Computed values

Task: estimate the r2SCAN+rVV10 result for the reaction Si-O + H2S → Si-SH + H-O of one molecule with one Si-O bond in P-doped silica glass (PSG, atomic P/Si = 1/8, Si32P4O74 supercell) (final state, r(Si–O) = 1.63 Å before reaction, one bond chosen for a low product energy, attacked SiO_4, leaving OSi_2, angle to the bond 137°) (remark: the glass is a bond-switching model).
Answer: d(Si–O) between the attacked and leaving atoms 3.31 Å, Si–S_mol distance at the attacked Si 2.11 Å, distance between the S of the molecule and the transferred H 5.08 Å and distance between the leaving O and the transferred H 0.97 Å

Task: estimate the DFT-r2SCAN result for an O atom (bonded to 1 Ga and 2 Zn; 3.16 Å from the defect) at interstitial H (charge -1; as H on metal; nearest metals Zn at 1.6 Å, Zn at 1.8 Å, Ga at 2.9 Å, Zn at 3.2 Å and Zn at 3.3 Å) in Ga-Zn-O in the amorphous phase (Ga:Zn at. ratio 1:1) (remark: such values missed their lab check; a learned potential made the glass; usually not the lowest form at this charge).
Answer: ¹⁷O quadrupole coupling C_Q (eQV_zz/h) 4.71 MHz and ηQ 0.41

Task: estimate the DFT-HSE06 result for B on Si's site next to Mg on Si's site in 4H-SiC (P63mc) (4H polytype, charge 0, spin 3/2, on the quasi-cubic site of Si and the quasi-cubic site of Si, about C1 symmetry, nucleus: C with 3 Si at 1.85 to 1.87 Å and 1 Mg at 2.12 Å, 3.52 Å from the atom with the most spin, mean of 2 alike) (remark: the ground state is unsure).
Answer: ¹³C hyperfine tensor eigenvalue with the smallest absolute value -0.39 MHz, intermediate-magnitude principal value of the ¹³C hyperfine tensor -0.79 MHz, ¹³C hyperfine tensor eigenvalue with the largest absolute value 42.1 MHz and core polarisation term of the ¹³C isotropic HFCC -17.1 MHz

Task: estimate the PBE0-D3(BJ)/SMD//B3LYP-D4 result for the aqueous cleavage of the Si-Cl bond of Si(SiH3)3-Cl (a cluster model of silicon after a halogen's etch) by HO2⁻ (keeping its O-O bond) (3 further explicit waters, etchant at 1 mol/L, an alternative to the lowest path found, associative path) (remark: this method missed its lab check; rough, as a constrained structure stands in for a saddle).
Answer: Gibbs energy of activation at 25 °C taken as the largest increase from the reactants or any preceding minimum 29.6 kJ/mol

Task: estimate the harmonic transition-state theory on rev-vdW-DF2 result for the dissociation of Si2H6* into SiH3SiH2* and H* on the Si-terminated (112) surface of tetragonal WSi2 precovered with 14.5 Si/nm² (slab cell with a surface area of 1.24 nm²) (remark: this method missed its lab check on clean surfaces' barriers; the surface itself rearranges; the layer rearranges into a lower form than its reference; the search may have missed a lower arrangement of the layer).
Answer: log₁₀ of the surface reaction probability per collision from the gas phase at 300 °C -0.7

Q: What does rev-vdW-DF2 give for the band of the bend of OH bonded to Ti (mixed with the torsion of OH bonded to Ti; the highest in wavenumber of 4 such; 2 modes per cell) on hydroxylated anatase TiO2(001) at a terminal-OH coverage of 4.7 per square nanometre (1.3 nm² per periodic cell) (remark: not checked against measurements; the real surface's full reconstruction is left out)?
A: The IIR per cell (E ⊥ surface) is 87 km/mol.

Q: What does DD-PBE0 give for chlorine substituting for oxygen in amorphous indium gallium zinc oxide (In:Ga:Zn = 2:3:1) (on a host O site, original nearest neighbours Ga (1.84 Å), Ga (1.85 Å) and In (2.16 Å)) (remark: a learned potential made the glass; not checked against measurements; one site in one model)?
A: The Fermi level, counted upwards from the conduction band minimum, at which the ion takes two electrons and parts into a neutral O vacancy and a distant ion (charge +1) is -0.46 eV.

Task: estimate the PBEsol on HSE06 geometries result for Cu on Ga's site with added H (charge 0; spin moment 1 μB; 1.5 Å into the amorphous InGaZnO4 from the interface; nearest its centre are Zn at 1.4 Å, O at 1.5 Å and O at 2.0 Å) in a stack of amorphous Al2O3 film on amorphous InGaZnO4 (remark: atoms' shifts narrowly missed their lab check; one small model of the interface; includes a wider rearrangement of the stack).
Answer: initial-state O 1s BE with the defect minus that without it, for one atom 4.0 Å from the defect center 0.22 eV, initial-state O 1s BE with the defect minus that without it, for one atom 4.3 Å from the defect center -0.11 eV, initial-state O 1s BE with the defect minus that without it, for one atom 4.6 Å from the defect center 0.23 eV and initial-state Ga 2p BE with the defect minus that without it, for one atom 4.8 Å from the defect center 0.42 eV

Task: estimate the r2SCAN-D4/SMD//B3LYP-D4 result for the aqueous cleavage of the Ge-Ge bond of Ge(GeH3)2(OH)-GeH3 (a cluster model of germanium) by HF with H3O⁺ (3 further explicit waters, etchant at 1 mol/L, its parts already together, associative path) (remark: this method missed its lab check; ωB97M-V's barriers for Ge and SiGe are far above those from measured etch rates).
Answer: Gibbs energy of activation at 25 °C taken as the largest increase from the reactants or any preceding minimum 150.4 kJ/mol and log10 of the per-bond transition state theory rate in s⁻¹ at 25 °C with 1 M preformed etchant complex -13.6

Task: estimate the r2SCAN+rVV10 result for Ca/Zr co-substituted GaN in the layered hexagonal phase, kept flat, with cation-site fractions of 16.7% and 16.7%, respectively (epitaxially strained to the (0001) plane of the wurtzite phase at -2% biaxial strain, single Ga32Ca8Zr8N48 SQS) (remark: not checked against measurements).
Answer: energy difference from the wurtzite film, E − E_film(wurtzite) 406.1 meV per formula unit

Task: estimate the HSE06-D3(BJ)//r2SCAN+rVV10 result for the reaction N-H* + Al(OiPr)3 → N-Al(OiPr)2* + iPrOH (first ligand exchange) on β-Si3N4(0001) with 6.0 NH2 and 6.0 NH per nm² (1.50 nm² cell) (remark: r2SCAN+rVV10 missed its lab check on barriers).
Answer: reaction barrier with respect to the adsorbed initial state 1.18 eV, transition-state energy relative to the separated reactants -1.23 eV and reverse barrier height measured from the adsorbed product state 0.42 eV

Q: What does HISS give for an In vacancy near the In-terminated InP(001)/Al2O3 interface (interface 1, upper (001) surface of InP, cation-terminated, adjoining Al2O3: site 6.5 Å within InP, bonded to 4 P) (remark: one site in one model; a metastable level in HSE06; the same calculation in HSE06 missed its lab check)?
A: The energy of the -2/-3 transition level relative to the valence-band edge of InP is 1.33 eV.

Task: estimate the DFT-r2SCAN result for a Ga atom (bonded to 5 O; 3.34 Å from the defect) at an O vacancy holding one H (charge -1; as H on metal; the missing O was bonded to 1 In and 3 Ga; nearest metals Ga at 1.7 Å, Ga at 1.9 Å, Ga at 2.2 Å, In at 2.5 Å and Ga at 3.4 Å) in In-Ga-O in the amorphous phase (In:Ga at. ratio 1:2) (remark: such values missed their lab check; a learned potential made the glass; it may ionize in a larger cell; metals trap two of the electrons, and in HSE06 such forms are almost never as stable as charge +1).
Answer: ⁷¹Ga QCC (C_Q) 14.5 MHz and ηQ 0.62

Task: estimate the DFT-r2SCAN result for a complex of chromium at an interstitial site and a substitutional zinc impurity (Cr_i–Zn_Si) in diamond cubic Si (Fd-3m) (most stable configuration of each charge state).
Answer: lowest principal value of the defect elastic dipole, q = +1, Fermi energy at the valence-band maximum (expansion positive) 1.8 eV, middle of the three eigenvalues of the elastic dipole P, charge state q = +1, Fermi level pinned at the VBM, P > 0 for expansion 1.8 eV and P_max(q = +1, EF = E_VBM), largest eigenvalue of the elastic dipole tensor (positive = expansion) 9.6 eV

Task: estimate the TASK result for P on Si's site with added H near the interface of Si4O5N2 on Si(001) (7.7 Å into the Si from interface 1) (remark: one site in one model; shallow levels aren't counted; its depth differs with its charge).
Answer: stable charge state at the Si VBM 2 e and q(EF = EC), Si 0.00 e

Task: estimate the DFT-r2SCAN result for GeTe (R3m) (polar rhombohedral structure, in biaxial tension in (10-10), equal strains in the plane, free along its normal) (remark: past the first instability in r2SCAN).
Answer: normal stress σ along the in-plane [-12-10] direction at the highest point of the stress-strain curve (σ > 0 in tension) 6.24 GPa, normal stress along the in-plane direction transverse to [-12-10] at the highest stress (tensile positive, compressive negative) 1.35 GPa, shortest Ge–Te bond length at peak stress among bonds present in the unstrained crystal 2.7 Å and largest separation of initially neighbouring germanium and tellurium atoms at the highest stress reached 3.96 Å

Q: What does DFT-PBEsol give for orthorhombic Sr5Zr4O13 (Cmc21) (remark: not checked against measurements; the cell is polar, so this may be a frozen ferroelectric's response)?
A: The static relative permittivity (at 0 K) is 31.

Q: What does HSE06 ΔSCF on r2SCAN+rVV10 geometries give for a surface O atom (bonded to H and 2 Hf; 0.5 Å below the adsorbate-free surface's top heavy atom) beside reacted HCl (split into Cl (on Hf) and H (on O)) on bare amorphous HfO2 (coverage 0.84 per nm²) (remark: its lab check passed, but had no case like this; one small patch, and a learned potential made the glass; other products may be lower)?
A: The BE(O 1s) relative to E_vac of the surface prior to adsorption (single-line experimental calibration) is 537.23 eV and the XPS chemical shift of O 1s from the substrate component is 1.61 eV.

Task: estimate the r2SCAN ΔSCF on r2SCAN+rVV10 geometries result for a C atom (bonded to H, O and 2 C) of intact adsorbed AlMe2(OiPr) on clean (110) surface of GaAs (adsorption density 0.74 nm⁻²) (remark: its lab check passed, but had no case like this).
Answer: BE(C 1s) relative to E_vac of the surface prior to adsorption (single-line experimental calibration) 291.25 eV

Task: estimate the DFT-r2SCAN result for an O atom (bonded to 4 In; 3.42 Å from the defect) at interstitial H (charge -1; as H on metal; nearest metals In at 1.8 Å, In at 3.1 Å, In at 3.4 Å, In at 3.5 Å and In at 3.5 Å) in amorphous In-Ga-Zn-O (In:Ga:Zn = 4:1:1) (remark: such values missed their lab check; a learned potential made the glass; usually not the lowest form at this charge).
Answer: ¹⁷O quadrupole coupling C_Q (eQV_zz/h) 3.58 MHz and ηQ 0.14

Task: estimate the r2SCAN+rVV10 result for N2O on the clean bixbyite Y2O3(111) surface (molecular adsorption, coverage 0.52 nm⁻²).
Answer: ΔE_ads (negative means binding) -0.54 eV

Q: What does DFT-r2SCAN give for a complex of titanium incorporated on the hafnium sublattice and nitrogen incorporated on the oxygen sublattice (Ti_Hf–N_O) in ordered Hf0.5Zr0.5O2 (Pc) (polar orthorhombic phase, Hf and Zr in alternate (001) planes, charge +1, on the O site with 2 Hf at 2.04 to 2.14 Å and 1 Zr at 2.17 Å, atom: N with 1 O at 1.51 Å, 1 Ti at 2.09 Å, 1 Hf at 2.18 Å and 1 Zr at 2.32 Å, part of the defect)?
A: The ground-state partial charge on nitrogen from Bader analysis is -0.91 e.

Q: What does r2SCAN with half a core hole give for an O atom (neighbours In at 2.04 Å (which has 5 O), In at 2.06 Å (6 O), In at 2.10 Å (5 O); 2.69 Å from the defect) at an O vacancy (charge 0; the missing O was bonded to 3 In and 1 Ga; nearest metals In at 1.7 Å, Ga at 1.8 Å, In at 2.2 Å, In at 2.6 Å and Ga at 3.0 Å) in In-Ga-O in the amorphous phase (In:Ga at. ratio 1:1) (smeared by 1 eV, energy axis anchored to the peak position measured for ZnO) (remark: such values missed their lab check; a learned potential made the glass)?
A: The rising-edge energy at 0.25 Mb in the O K-edge absorption spectrum is 531.24 eV, the normalized first moment of the O K-edge XAS spectrum over 528–548 eV is 538.83 eV, the O K-edge XANES peak energy (peak 1 of 3) is 534.1 eV, the energy position of oxygen K-edge XANES peak 2 of 3 is 538.8 eV and the energy of the 3rd of 3 peaks in the O K-edge XAS spectrum is 545.9 eV.

Q: What does DFT (LDA) give for the polar Pca2₁ phase of ZrO2 with 6.25 cat.% Y and Cl on 3.12% of anion sites (σ = 0, Zr30Y2O62Cl2 SQS (one configuration), monodomain, direction 1 = longest axis, direction 3 = +P defined from the fluorite structure) (remark: not checked against measurements)?
A: The elastic stiffness C44 is 80 GPa, the elastic stiffness C55 is 89 GPa and the elastic stiffness C66 is 119 GPa.